First-principles data

According to scalar-relativistic Hartree-Fock, the zinc–rhenium neutral-atom pair in isolation (lowest-lying state found, unrestricted orbitals) (remark: unlike r2SCAN's) has a net number of unpaired spins (0.7 Å apart) of 3, a net number of unpaired spins (0.8 Å apart) of 3, a net number of unpaired spins (0.9 Å apart) of 3, a net number of unpaired spins (1 Å apart) of 3, a net number of unpaired spins (1.1 Å apart) of 3 and a net number of unpaired spins (1.3 Å apart) of 3.
According to scalar-relativistic MP2, the helium–magnesium neutral-atom pair in isolation (lowest-lying state found, unrestricted orbitals) (remark: unlike r2SCAN's) has a net number of unpaired spins (0.45 Å apart) of 0.00.
According to scalar-relativistic Hartree-Fock, the potassium–cadmium neutral-atom pair in isolation (lowest-lying state found, unrestricted orbitals) (remark: unlike r2SCAN's) has a net number of unpaired spins (0.45 Å apart) of 3 and a net number of unpaired spins (0.6 Å apart) of 3.
At the scalar-relativistic MP2 level, the phosphorus–tantalum neutral-atom pair in isolation (lowest-lying state found, unrestricted orbitals) (remark: unlike r2SCAN's) shows a net number of unpaired spins (1.4 Å apart) of 2.
According to scalar-relativistic r2SCAN, the nitrogen–silicon neutral-atom pair in isolation (lowest-lying state found, unrestricted orbitals) has a net number of unpaired spins (0.4 Å apart) of 1, a net number of unpaired spins (0.45 Å apart) of 1, a net number of unpaired spins (0.5 Å apart) of 1, a net number of unpaired spins (0.6 Å apart) of 1, a net number of unpaired spins (0.7 Å apart) of 1 and a net number of unpaired spins (0.8 Å apart) of 1.
At the scalar-relativistic MP2 level, the oxygen–neon neutral-atom pair in isolation (lowest-lying state found, unrestricted orbitals) (remark: unlike r2SCAN's) shows a net number of unpaired spins (0.2 Å apart) of 0.00 and a net number of unpaired spins (0.45 Å apart) of 2.
At the scalar-relativistic r2SCAN level, the boron–platinum neutral-atom pair in isolation (lowest-lying state found, unrestricted orbitals) shows a net number of unpaired spins (1.1 Å apart) of 1, a net number of unpaired spins (1.2 Å apart) of 1, a net number of unpaired spins (1.3 Å apart) of 1, a net number of unpaired spins (1.4 Å apart) of 1 and a net number of unpaired spins (1.5 Å apart) of 1.
According to scalar-relativistic r2SCAN, the iron–bismuth neutral-atom pair in isolation (lowest-lying state found, unrestricted orbitals) (remark: spin-contaminated, so the true ground state's may differ) has a net number of unpaired spins (1.6 Å apart) of 1 and a net number of unpaired spins (1.8 Å apart) of 1.
According to scalar-relativistic r2SCAN, the scandium–strontium neutral-atom pair in isolation (lowest-lying state found, unrestricted orbitals) has a net number of unpaired spins (1.3 Å apart) of 3, a net number of unpaired spins (1.4 Å apart) of 3, a net number of unpaired spins (1.5 Å apart) of 3, a net number of unpaired spins (1.6 Å apart) of 3, a net number of unpaired spins (1.8 Å apart) of 3 and a net number of unpaired spins (2 Å apart) of 3.
According to scalar-relativistic ωB97M-V, an isolated pair of neutral Ca and V atoms (lowest electronic state found, spin-unrestricted) (remark: unlike r2SCAN's) has a net number of unpaired spins (1.5 Å apart) of 3.
At the scalar-relativistic r2SCAN level, the arsenic–iridium neutral-atom pair in isolation (lowest-lying state found, unrestricted orbitals) shows a net number of unpaired spins (1.4 Å apart) of 0.00, a net number of unpaired spins (1.5 Å apart) of 0.00, a net number of unpaired spins (1.6 Å apart) of 0.00, a net number of unpaired spins (1.8 Å apart) of 0.00 and a net number of unpaired spins (2 Å apart) of 0.00.
According to scalar-relativistic Hartree-Fock, an isolated pair of neutral Ti atoms (lowest electronic state found, spin-unrestricted) (remark: unlike r2SCAN's) has a net number of unpaired spins (1 Å apart) of 2, a net number of unpaired spins (1.1 Å apart) of 2, a net number of unpaired spins (1.2 Å apart) of 2, a net number of unpaired spins (1.3 Å apart) of 2, a net number of unpaired spins (1.4 Å apart) of 2 and a net number of unpaired spins (1.5 Å apart) of 2.
According to scalar-relativistic r2SCAN, an isolated pair of neutral Sc and Cu atoms (lowest electronic state found, spin-unrestricted) has a net number of unpaired spins (1.2 Å apart) of 2, a net number of unpaired spins (1.3 Å apart) of 2, a net number of unpaired spins (1.4 Å apart) of 2, a net number of unpaired spins (1.5 Å apart) of 2, a net number of unpaired spins (1.6 Å apart) of 2 and a net number of unpaired spins (1.8 Å apart) of 2.
At the scalar-relativistic CCSD(T) level, the aluminum–rhenium neutral-atom pair in isolation (lowest-lying state found, unrestricted orbitals) (remark: unlike r2SCAN's) shows a net number of unpaired spins (0.9 Å apart) of 2.
At the scalar-relativistic r2SCAN level, the magnesium–gallium neutral-atom pair in isolation (lowest-lying state found, unrestricted orbitals) shows a net number of unpaired spins (0.5 Å apart) of 1, a net number of unpaired spins (0.6 Å apart) of 1, a net number of unpaired spins (0.8 Å apart) of 3, a net number of unpaired spins (0.9 Å apart) of 3, a net number of unpaired spins (1 Å apart) of 3 and a net number of unpaired spins (1.1 Å apart) of 3.
According to scalar-relativistic r2SCAN, the argon–xenon neutral-atom pair in isolation (lowest-lying state found, unrestricted orbitals) (remark: spin-contaminated, so the true ground state's may differ) has a net number of unpaired spins (0.3 Å apart) of 2.
At the scalar-relativistic MP2 level, the cobalt–iridium neutral-atom pair in isolation (lowest-lying state found, unrestricted orbitals) (remark: less sure, as one determinant describes the pair poorly; unlike r2SCAN's) shows a net number of unpaired spins (1.5 Å apart) of 0.00, a net number of unpaired spins (1.6 Å apart) of 0.00 and a net number of unpaired spins (1.8 Å apart) of 0.00.
At the scalar-relativistic r2SCAN level, the isolated neutral Br–Br diatomic system (lowest-lying state found, unrestricted orbitals) shows a net number of unpaired spins (0.3 Å apart) of 2, a net number of unpaired spins (0.35 Å apart) of 2, a net number of unpaired spins (0.45 Å apart) of 2, a net number of unpaired spins (0.5 Å apart) of 2, a net number of unpaired spins (0.6 Å apart) of 4 and a net number of unpaired spins (0.7 Å apart) of 0.00.
At the scalar-relativistic r2SCAN level, an isolated pair of neutral Be and Ga atoms (lowest electronic state found, spin-unrestricted) shows a net number of unpaired spins (0.35 Å apart) of 1, a net number of unpaired spins (0.4 Å apart) of 1, a net number of unpaired spins (0.45 Å apart) of 1, a net number of unpaired spins (0.5 Å apart) of 1, a net number of unpaired spins (0.6 Å apart) of 1 and a net number of unpaired spins (0.7 Å apart) of 3.
At the scalar-relativistic LDA level, an isolated pair of neutral Hf and Ta atoms (lowest electronic state found, spin-unrestricted) (remark: unlike r2SCAN's) shows a net number of unpaired spins (1.8 Å apart) of 3.
At the scalar-relativistic ωB97M-V level, the manganese–nickel neutral-atom pair in isolation (lowest-lying state found, unrestricted orbitals) (remark: unlike r2SCAN's) shows a net number of unpaired spins (1.3 Å apart) of 3 and a net number of unpaired spins (2 Å apart) of 7.
At the scalar-relativistic r2SCAN level, the carbon–tellurium neutral-atom pair in isolation (lowest-lying state found, unrestricted orbitals) shows a net number of unpaired spins (1 Å apart) of 2, a net number of unpaired spins (1.1 Å apart) of 0.00, a net number of unpaired spins (1.2 Å apart) of 0.00, a net number of unpaired spins (1.3 Å apart) of 0.00, a net number of unpaired spins (1.4 Å apart) of 0.00 and a net number of unpaired spins (1.5 Å apart) of 0.00.
According to scalar-relativistic r2SCAN, the calcium–molybdenum neutral-atom pair in isolation (lowest-lying state found, unrestricted orbitals) has a net number of unpaired spins (2.6 Å apart) of 6 and a net number of unpaired spins (2.8 Å apart) of 6.
According to scalar-relativistic r2SCAN, the carbon–gold neutral-atom pair in isolation (lowest-lying state found, unrestricted orbitals) has a net number of unpaired spins (0.5 Å apart) of 3, a net number of unpaired spins (0.6 Å apart) of 3, a net number of unpaired spins (0.7 Å apart) of 1, a net number of unpaired spins (0.8 Å apart) of 1, a net number of unpaired spins (0.9 Å apart) of 1 and a net number of unpaired spins (1 Å apart) of 1.